Simulation summary

Within DFT (r2SCAN), CuAl2 (I4/mcm) (C16 structure, in tension along [001], other stresses relaxed) is found to have a transverse strain (perpendicular to the load and to [100], at 7.5% tensile strain) of -2.1 %.
Within DFT (r2SCAN), an ordered alloy with W substituting for 1 of 16 Cu atoms in Cu (copper) (Fm-3m) (neutral Cu15W cell of symmetry Im-3m, in tension along [110], other stresses relaxed) is found to have a transverse strain (along [001], at 8.1% tensile strain) of -8.8 %, a transverse strain (along [001], at 8.8% tensile strain) of -9.8 % and a transverse strain (along [001], at 10% tensile strain) of -12.1 %.
Within DFT (r2SCAN), Si<sub>2</sub>N<sub>2</sub>O (disilicon dinitride oxide) (Cmc2<sub>1</sub>) (sinoite structure, axes c < b < a, in tension along [001], other stresses relaxed) is found to have a transverse strain (along [100], at 1% tensile strain) of -0.1 %, a transverse strain (along [100], at 2.5% tensile strain) of -0.4 %, a transverse strain (along [100], at 5% tensile strain) of -0.8 %, a transverse strain (along [100], at 7.5% tensile strain) of -1.3 %, a transverse strain (along [100], at 10% tensile strain) of -1.9 % and a transverse strain (along [100], at 12.5% tensile strain) of -2.5 %.
InAs (F-43m) (in compression along [100], other stresses relaxed) was studied in DFT (r2SCAN), where its transverse strain (perpendicular to the load and to [010], at 24% compressive strain) equals 10.1 %, its transverse strain (perpendicular to the load and to [010], at 26% compressive strain) equals 11.0 %, its transverse strain (perpendicular to the load and to [010], at 28% compressive strain) equals 11.9 % and its transverse strain (perpendicular to the load and to [010], at 30% compressive strain) equals 12.8 %.
Within DFT (r2SCAN), ZrO2 (Pca21) (polar orthorhombic structure, axes b < c < a, in tension along [010], other stresses relaxed) is found to have a transverse strain (perpendicular to the load and to [100], at 1% tensile strain) of -0.2 %, a transverse strain (perpendicular to the load and to [100], at 2.5% tensile strain) of -0.6 %, a transverse strain (perpendicular to the load and to [100], at 5% tensile strain) of -1.2 %, a transverse strain (perpendicular to the load and to [100], at 7.5% tensile strain) of -1.8 %, a transverse strain (perpendicular to the load and to [100], at 10% tensile strain) of -2.4 % and a transverse strain (perpendicular to the load and to [100], at 12.5% tensile strain) of -3.0 %.
Within DFT (r2SCAN), an ordered alloy with Cd substituting for 1 of 16 Mo atoms in Mo (molybdenum) (Im-3m) (neutral Mo15Cd cell of symmetry Pm-3m, in tension along [100], other stresses relaxed) is found to have a transverse strain (along [010], at 12.5% tensile strain) of -3.7 %, a transverse strain (along [010], at 13.8% tensile strain) of -4.2 % and a transverse strain (along [010], at 15% tensile strain) of -4.7 %.
Within DFT (r2SCAN), Ru (Fm-3m) (in tension along [221], other stresses relaxed) (remark: past the first instability in r2SCAN) is found to have a transverse strain (along [1-10], at 17.5% tensile strain) of -1.0 %.
Within DFT (r2SCAN), ZnSe (zinc(II) selenide) (F-43m) (in tension along [111], other stresses relaxed) is found to have a transverse strain (along [1-10], at 13.6% tensile strain) of -2.0 %, a transverse strain (along [1-10], at 15% tensile strain) of -1.9 % and a transverse strain (along [1-10], at 17.5% tensile strain) of -1.5 %.